Simulation summary

With DFT-r2SCAN, we obtain for HfZr5Ru6 (space group Immm) a unscreened plasma energy of free electrons of 4.53 eV, a least unscreened plasma energy over polarisations of 4.43 eV, a lowest plasmon of 12.32 eV, a sunlight absorbed by an opaque piece of 45 %, a daylight through a 10 nm film of 22 % and a width of hyperbolic range of 0.00 eV. Calculations on ScZr3Nb (space group P-1) with DFT-r2SCAN yield a unscreened plasma energy of free electrons of 2.46 eV, a least unscreened plasma energy over polarisations of 2.19 eV, a lowest plasmon of 16.21 eV, a plasmonic quality −ε1/ε2 at 633 nm of 0.14, a sunlight absorbed by an opaque piece of 37 % and a daylight through a 10 nm film of 20 %. Calculations on intermetallic ScTiIrCu (space group #216) with DFT-r2SCAN yield a unscreened plasma energy of free electrons of 3.61 eV, a lowest plasmon of 14.50 eV, a plasmonic quality −ε1/ε2 at 633 nm of 0.25, a sunlight absorbed by an opaque piece of 45 %, a daylight through a 10 nm film of 39 % and a mean interband ε2 from 800 to 2500 nm of 37. Calculations on intermetallic Hf2Ni3Sn2 (space group #160) with DFT-r2SCAN yield a unscreened plasma energy of free electrons of 2.46 eV, a lowest plasmon of 16.68 eV, a sunlight absorbed by an opaque piece of 53 %, a daylight through a 10 nm film of 25 %, a width of hyperbolic range of 0.00 eV and a mean interband ε2 from 800 to 2500 nm of 21. Calculations on theta-Ni2Si (space group P63/mmc) with DFT-r2SCAN yield a unscreened plasma energy of free electrons of 5.66 eV, a least unscreened plasma energy over polarisations of 4.76 eV, a lowest plasmon of 19.80 eV, a plasmonic quality −ε1/ε2 at 633 nm of 0.18, a sunlight absorbed by an opaque piece of 43 % and a daylight through a 10 nm film of 36 %. Experiment gives Ni2Si (Pnma) a plasma energy of 2.4 eV (optical). Calculations on intermetallic Sr2PtSn3 (space group #69) with DFT-r2SCAN yield a unscreened plasma energy of free electrons of 2.98 eV, a least unscreened plasma energy over polarisations of 2.20 eV, a lowest plasmon of 11.75 eV, a sunlight absorbed by an opaque piece of 54 %, a daylight through a 10 nm film of 32 % and a width of hyperbolic range of 0.00 eV. With DFT-r2SCAN, we obtain for Ag3Au (space group Pmmm) a unscreened plasma energy of free electrons of 8.47 eV, a least unscreened plasma energy over polarisations of 8.10 eV, a plasmonic quality −ε1/ε2 at 633 nm of 7.5, a sunlight absorbed by an opaque piece of 12 %, a daylight through a 10 nm film of 60 % and a width of hyperbolic range of 0.00 eV. With DFT-r2SCAN, we obtain for Zr6ON (space group P-31c) a unscreened plasma energy of free electrons of 2.05 eV, a least unscreened plasma energy over polarisations of 1.81 eV, a lowest plasmon of 14.08 eV, a sunlight absorbed by an opaque piece of 45 %, a daylight through a 10 nm film of 23 % and a width of hyperbolic range of 0.00 eV. Calculations on Zr4C2Se (space group #166) with DFT-r2SCAN yield a unscreened plasma energy of free electrons of 2.15 eV, a least unscreened plasma energy over polarisations of 0.95 eV, a lowest plasmon of 18.95 eV, a sunlight absorbed by an opaque piece of 51 %, a daylight through a 10 nm film of 39 % and a width of hyperbolic range of 0.00 eV. Calculations on Hf2ZrP (space group Cmcm) with DFT-r2SCAN yield a unscreened plasma energy of free electrons of 3.26 eV, a least unscreened plasma energy over polarisations of 2.33 eV, a lowest plasmon of 18.84 eV, a sunlight absorbed by an opaque piece of 46 %, a daylight through a 10 nm film of 23 % and a width of hyperbolic range of 0.00 eV. With DFT-r2SCAN, we obtain for terbium copper antimonide (TbCuSb2) (space group #129) a unscreened plasma energy of free electrons of 5.01 eV, a least unscreened plasma energy over polarisations of 2.18 eV, a lowest plasmon of 15.29 eV, a sunlight absorbed by an opaque piece of 45 %, a daylight through a 10 nm film of 26 % and a width of hyperbolic range of 0.00 eV. With DFT-r2SCAN, we obtain for CoPtP (space group F-43m) a unscreened plasma energy of free electrons of 4.91 eV, a lowest plasmon of 22.14 eV, a plasmonic quality −ε1/ε2 at 633 nm of 0.02, a sunlight absorbed by an opaque piece of 43 %, a daylight through a 10 nm film of 22 % and a mean interband ε2 from 800 to 2500 nm of 22. Calculations on lanthanum scandium sulfide (La2ScS3) (space group #164) with DFT-r2SCAN yield a unscreened plasma energy of free electrons of 5.12 eV, a least unscreened plasma energy over polarisations of 4.83 eV, a lowest plasmon of 2.50 eV, a width of clear window above plasmon of 0.00 eV, a plasmonic quality −ε1/ε2 at 633 nm of 1.4 and a sunlight absorbed by an opaque piece of 36 %. With DFT-r2SCAN, we obtain for strontium palladium germanide (Sr2Pd6Ge) (space group #225) a unscreened plasma energy of free electrons of 2.19 eV, a lowest plasmon of 11.07 eV, a sunlight absorbed by an opaque piece of 46 %, a daylight through a 10 nm film of 33 % and a mean interband ε2 from 800 to 2500 nm of 36. With DFT-r2SCAN, we obtain for intermetallic NiPdZnAl (space group #99) a unscreened plasma energy of free electrons of 6.56 eV, a least unscreened plasma energy over polarisations of 6.38 eV, a lowest plasmon of 16.70 eV, a plasmonic quality −ε1/ε2 at 633 nm of 0.61, a sunlight absorbed by an opaque piece of 33 % and a daylight through a 10 nm film of 44 %. With DFT-r2SCAN, we obtain for intermetallic LiMg2Ag (space group #225) a unscreened plasma energy of free electrons of 7.68 eV, a lowest plasmon of 2.21 eV, a width of clear window above plasmon of 0.00 eV, a plasmonic quality −ε1/ε2 at 633 nm of 4.1, a sunlight absorbed by an opaque piece of 21 % and a daylight through a 10 nm film of 63 %.